formula	symmetry	method	result
V6MnNi	P4/mmm	r²SCAN	nearest-neighbour bond length d(V–Mn) 2.53 Å; first-neighbor distance r(V–V) 2.53 Å; nearest-neighbour bond length d(V–Ni) 2.55 Å
Tl2TmNpSe4	P2/m	r2SCAN+rVV10	nearest-neighbour bond length d(Tm–Se) 2.83 Å; nearest-neighbour bond length d(Np–Se) 2.92 Å; nearest-neighbour bond length d(Tl–Se) 3.26 Å
La4NiCu3	Pmm2	r²SCAN	nearest-neighbour bond length d(Ni–Cu) 2.63 Å; first-neighbor distance r(Cu–Cu) 2.64 Å; nearest-neighbour bond length d(La–Ni) 2.87 Å; nearest-neighbour bond length d(La–Cu) 2.94 Å
SrIr2In2	#11	r²SCAN	first-neighbor distance r(Ir–Ir) 2.53 Å; nearest-neighbour bond length d(Ir–In) 2.68 Å; nearest-neighbour bond length d(Sr–Ir) 3.07 Å
Mg2PtSn2	#2	r²SCAN	nearest-neighbour bond length d(Pt–Sn) 2.70 Å; nearest-neighbour bond length d(Mg–Pt) 2.78 Å
Tl3Nd3NpS8	#166	r2SCAN+rVV10	nearest-neighbour bond length d(Np–S) 2.71 Å; nearest-neighbour bond length d(Nd–S) 2.83 Å; nearest-neighbour bond length d(Tl–S) 3.23 Å
MnGaSe3	#12	r2SCAN+rVV10	nearest-neighbour bond length d(Ga–Se) 2.33 Å; nearest-neighbour bond length d(Mn–Se) 2.49 Å
AgHgUBr6	#163	r2SCAN+rVV10	nearest-neighbour bond length d(Ag–Br) 2.83 Å; nearest-neighbour bond length d(Hg–Br) 2.86 Å; nearest-neighbour bond length d(U–Br) 2.88 Å
Sc3Ir2Zn	P4/mmm	r²SCAN	nearest-neighbour bond length d(Sc–Ir) 2.77 Å; nearest-neighbour bond length d(Sc–Zn) 2.88 Å
Cs2LiRhBr6	#164	r2SCAN+rVV10	nearest-neighbour bond length d(Rh–Br) 2.51 Å; nearest-neighbour bond length d(Li–Br) 2.67 Å; nearest-neighbour bond length d(Cs–Br) 3.72 Å
La12Ni5Bi	#71	r²SCAN	first-neighbor distance r(Ni–Ni) 2.65 Å; nearest-neighbour bond length d(La–Ni) 2.76 Å; nearest-neighbour bond length d(La–Bi) 3.60 Å
Sr2PdGaN	#11	r²SCAN	nearest-neighbour bond length d(Ga–N) 1.89 Å; nearest-neighbour bond length d(Pd–Ga) 2.42 Å; nearest-neighbour bond length d(Sr–N) 2.54 Å
Rb3Er3PaS8	#166	r2SCAN+rVV10	nearest-neighbour bond length d(Er–S) 2.72 Å; nearest-neighbour bond length d(Pa–S) 2.74 Å; nearest-neighbour bond length d(Rb–S) 3.32 Å
C7H8BrNO	#2	r2SCAN+rVV10	nearest-neighbour bond length d(H–O) 0.99 Å; nearest-neighbour bond length d(C–H) 1.08 Å; nearest-neighbour bond length d(C–N) 1.31 Å; nearest-neighbour bond length d(C–O) 1.35 Å; first-neighbor distance r(C–C) 1.38 Å; nearest-neighbour bond length d(C–Br) 1.91 Å
TiRuRhAl	#216	r²SCAN	nearest-neighbour bond length d(Ru–Al) 2.62 Å; nearest-neighbour bond length d(Ti–Rh) 2.62 Å
Ca2YZn3	Cmmm	r²SCAN	nearest-neighbour bond length d(Y–Zn) 3.04 Å; nearest-neighbour bond length d(Ca–Zn) 3.09 Å